DFT results

compound  symmetry  system  theory  remark  result  measured
(100) Ba₂HgAsBi surface  Cmc2₁, orthorhombic  d_slab = 9.6 Å  hybrid DFT (HSE06)  -  VBM depth below vacuum 3.51 eV  -
ZrV6Fe2  C2/m  -  DFT (r2SCAN)  -  cell volume per atom 13.3 Å^3/atom  -
RuNi  P3m1  (11-20) surface, 3.9 Å film  HSEsol  -  DOS within ~0.2 eV of EF 0.366 states/eV per atom; spin polarization ratio near the Fermi energy -3.87 %; largest atomic spin magnetic moment 1.682 μ_B  -
Pt5Al  P-62m  (10-10) surface, 4.1 Å film  r2SCAN+SOC  -  WF 5.30 eV  -
(110) Hf₂ZrTaSi₂ surface  Fmm2, orthorhombic  d_slab = 6.7 Å  hybrid DFT (HSE06)  -  calculated band gap 0.00 eV  -
(101) MgSc₄Zr surface  P4/mmm, tetragonal  d_slab = 12.4 Å  rVV10  doubtful: it includes the strain energy of another functional's geometry  surface energy per unit area 1.44 J/m^2  -
TaNb2Mo3  Cmm2  -  DFT (PBEsol)  -  cell volume per atom 16.3 Å^3/atom  -
(010) Y₂FeNiGe₄ surface  Amm2, orthorhombic  d_slab = 6.1 Å  DFT (PBEsol)  doubtful  DOS within ~0.2 eV of EF 0.774 states/eV per atom; spin polarization ratio near the Fermi energy -6.16 %; largest atomic spin magnetic moment 2.092 μ_B  -
Zr₃O  P6₃22, hexagonal  palladium dopant on a zirconium site, substituted fraction x = 1/18  hybrid DFT (HSE06)  -  substitution energy 0.32 eV  -
Fe7Al2  P-3m1  neutral Al vacancy, 36-atom cell  DFT (PBEsol)  -  DOS within ~0.4 eV of EF 0.885 states/eV per atom; spin polarization ratio near the Fermi energy -3.01 %; net μ_spin per cell 57.24 μ_B; largest atomic spin magnetic moment 2.373 μ_B  -
ordered InP₀.₅Sb₀.₅  P1, triclinic  neutral vacant antimony site (site 1 of 2), 36-atom cell, chemical potentials of the pure elements  DFT (r2SCAN)  -  formation energy 2.63 eV  -
K7TaAs4  Pmn21  neutral As vacancy (6-fold site), 24-atom cell, from the pure elements  TM  doubtful: it includes the strain energy of another functional's geometry  formation energy 3.24 eV  -
(101̄0) YZrP₂ surface  R3̄m, rhombohedral  d_slab = 7.7 Å  hybrid DFT (HSE06)  -  calculated band gap 0.00 eV  -
Mg₃V₂O₈ (magnesium orthovanadate)  Cmce, orthorhombic  sodium dopant on a magnesium site (site 2 of 2), substituted fraction x = 1/6  r2SCAN+D3(BJ)  -  net μ_spin per cell 1 μ_B; largest atomic spin magnetic moment 0.226 μ_B  -
Sr₄MgZnSb₄  Cm, monoclinic  -  DFT (PBEsol)  -  density 4.789 g cm⁻³; average nearest-neighbor distance 2.991 Å; lattice parameter a 17.51 Å; unit-cell edge length b 4.693 Å; cell parameter along the c axis 7.827 Å; β (conventional cell) 91.23 deg  -
Ca₆PdAu₅  C2/m, monoclinic  zirconium dopant on a calcium site (next to 6 Au and 2 Pd), substituted fraction x = 1/18  DFT (PBEsol)  -  substitution energy 0.24 eV  -
Y₆Au₅Sn  Cmmm, orthorhombic  neutral tin-on-gold antisite defect (site 2 of 3), 36-atom supercell  DFT (PBEsol)  -  DOS within ~0.4 eV of EF 0.755 states/eV per atom  -
Zr₂CoAl₈  P4/mmm, tetragonal  neutral zirconium self-interstitial, 33-atom cell, chemical potentials of the pure elements  MACE-MPA-0 (machine-learned potential)  -  formation energy 1.69 eV  -
CsRb3C4O4  Amm2  -  MS-B86bl  -  E_f -0.75 eV per atom  -
Mg2Sc2Co  I4/mmm  (101) surface, 12.3 Å film  hybrid DFT (HSE06)  doubtful  WF 3.17 eV  -
ordered Sn₀.₂Ge₀.₆Si₀.₂  Cm, monoclinic  indium dopant on a germanium site (site 1 of 6), substituted fraction x = 1/18  DFT (LDA)  doubtful: it includes the strain energy of another functional's geometry  substitution energy 0.49 eV  -
L12 TiPd3  Pm-3m  Na substituting for Ti, 1 in 8  DFT (PBEsol)  doubtful  DOS within ~0.4 eV of EF 0.420 states/eV per atom  -
Zr2Se  P63/mmc  (11-20) surface, 6.9 Å film  HISS  -  WF 3.57 eV  -
Mo₂Ga₂C  P6₃/mmc, hexagonal  zinc dopant on a molybdenum site, substituted fraction x = 1/16  HSEsol  -  DOS within ~0.4 eV of EF 0.249 states/eV per atom  -
Mg2AuAg  Fm-3m  -  TM  doubtful: it includes the strain energy of another functional's geometry  E_f -0.35 eV per atom  -
Co₂PdNi  P6̄m2, hexagonal  -  HISS  -  net spin moment 1.27 μ_B/atom  -
Nb₂TiVS₅O₃  Cm, monoclinic  -  optB86b-vdW+U  -  net spin moment 0.17 μ_B/atom  -
(001) KAs surface  P2₁2₁2₁, orthorhombic  d_slab = 5.8 Å  PET-OMAD-S (machine-learned potential)  -  surface energy per unit area 0.21 J/m^2  -
ScCu₅  F4̄3m, cubic  neutral vacant copper site (16-fold site), 48-atom supercell  r2SCAN+D3(BJ)-ATM  doubtful: a label or description may not fit the structure that was computed  DOS within ~0.4 eV of EF 0.495 states/eV per atom  -
SrBiBS₄  C2/m, monoclinic  -  DFT (r2SCAN)  -  hole effective mass (harmonic mean over directions) 0.645 mₑ  -
TiPd₄Ni₃Ge₄  P4̄2m, tetragonal  -  DFT (r2SCAN)  without LO-TO splitting  ω_max(Γ) 302 1/cm  -
Cu₂CdSiS₄  I4̄2m, tetragonal  bismuth dopant on a cadmium site, substituted fraction x = 1/5  DD-r2SCANH  -  calculated largest eigenvalue gap in the neighborhood of the Fermi level 1.583 eV; calculated E_LUMO − E_HOMO 1.583 eV; net μ_spin per cell 1 μ_B; largest atomic spin magnetic moment 0.330 μ_B  undoped Cu2CdSiS4 (wurtz-stannite, Pmn21): band gap = 2.45 eV (300 K, indirect)